{"compound": "orthorhombic HfO2", "space_group": "No. 29", "system": "Si replacing Hf complexed with an O self-interstitial, charge -1, spin 1/2, about C1 symmetry, nucleus: Hf with 8 O at 2.12 to 2.44 Å, 2.26 Å from the atom with the most spin", "method": "r²SCAN on HSE06 geometries", "remark": "this charge is never the stable one; the electron may be partly the host's own", "net spin on the atom (in its Voronoi cell) [electrons]": -0.009}